Task: estimate the LAK on r2SCAN geometries result for an O atom (bonded to 2 In and 2 Zn; 3.85 Å from the defect) at an O vacancy (charge +2; the missing O was bonded to 2 In and 2 Zn; nearest metals Zn at 2.4 Å, In at 2.5 Å, Zn at 2.7 Å, In at 2.8 Å and Zn at 2.9 Å) in amorphous In-Zn oxide (In:Zn = 1:1) (remark: such values missed their lab check; a learned potential made the glass).
Answer: ¹⁷O quadrupolar coupling constant C_Q -1.91 MHz

Task: estimate the HSE06 on r2SCAN geometries result for Si-site Cu at the Si core of the 90° Lomer dislocation in SiC in F-43m, no. 216 (Burgers vector 1/2⟨110⟩, line along ⟨110⟩, glide plane (001), core structure: 5/7 ring, one defect per 12.3 Å of line) (remark: the same calculation in r2SCAN missed its lab check in Si; the crystal between the cell's cores is strongly sheared).
Answer: E<sub>b</sub> to the dislocation (E<sub>b</sub> > 0 attractive), E<sub>F</sub> − E<sub>VBM</sub> = 0.34 eV 1.60 eV and E<sub>b</sub> to the dislocation (E<sub>b</sub> > 0 attractive), E<sub>F</sub> − E<sub>VBM</sub> = 2.18 eV 1.48 eV

Task: estimate the rev-vdW-DF2 result for the band of the symmetric C-H stretch of CH3 bonded to N (6 modes per cell) at the reacting site after the step Hf(NMe2)4 → Hf(NMe2)3* + NMe2* on AlN(10-10) (bare) (0.9 nm² surface cell) (remark: not checked against measurements; the product may have lower forms).
Answer: integrated IR absorption intensity per cell, polarised along the surface normal 91 km/mol

Q: What does transition-state theory on PBEsol with r2SCAN+rVV10's prefactor give for a Mn adatom on Mg(0001) (remark: the same calculation in r2SCAN+rVV10 missed its lab check on barriers; only a scale, as the barrier is under 3 kT)?
A: The hopping rate per path in the easiest direction at 25 °C is 5.8e+11 s⁻¹, the hopping rate per path in the easiest direction at 100 °C is 7.1e+11 s⁻¹, the hopping rate per path in the easiest direction at 250 °C is 8.9e+11 s⁻¹ and the hopping rate per path in the easiest direction at 400 °C is 1e+12 s⁻¹.